Mn substituting for Cu in Cu (space group Fm-3m) (1 in 27) was studied in PBEsol, where its lattice constant a equals 3.575 Å, its mean distance from the doped site to its 12 nearest neighbours equals 2.537 Å and its change in volume per atom equals 0.789 %.
InSb (space group P3m1) was studied in PBEsol, where its lattice constant a equals 4.600 Å and its lattice constant c equals 7.576 Å.
Within PBE, O_{H} in barium gallium hydride BaGa2H2 (space group P-3m1) (substitution level 1/12) is found to have a lattice constant a of 4.530 Å, a lattice constant c of 5.144 Å, a mean distance from the doped site to its nearest neighbour of 1.936 Å and a change in volume per atom of 3.122 %.
Within r2SCAN, Pb substituting for Al in LaYAl2O6 (space group R32) (1 in 8) is found to have a lattice constant a of 5.412 Å, a lattice constant c of 13.22 Å, a mean distance from the doped site to its 6 nearest neighbours of 2.221 Å and a change in volume per atom of 6.013 %.
the molybdenum rhenium selenide MoReSe4 (space group C2/m) was studied in PBE+D3(BJ), where its lattice constant a equals 26.11 Å, its lattice constant b equals 3.230 Å, its lattice constant c equals 5.670 Å, its density equals 8.500 g/cm³, its mean distance to the nearest neighbour equals 2.514 Å and its β of the conventional cell equals 102.2 °.
Mg2Cu3Zn intermetallic (space group R-3m) was studied in PBE, where its lattice constant a equals 5.059 Å and its lattice constant c equals 12.16 Å.
An isolated sheet of WSSe was studied in PBEsol, where its lattice constant a equals 3.207 Å, its mean distance to the nearest neighbour equals 2.443 Å, its height between the outermost atoms equals 3.243 Å and its mean distance from W to its 6 nearest neighbours equals 2.462 Å.
Al_{Si} (site 2 of 6) in ordered Sn0.2Ge0.2Si0.6 (space group R3m) (substitution level 1/18) was studied in r2SCAN, where its lattice constant a equals 4.040 Å, its lattice constant c equals 49.88 Å, its mean distance from the doped site to its 4 nearest neighbours equals 2.480 Å and its change in volume per atom equals 0.560 %.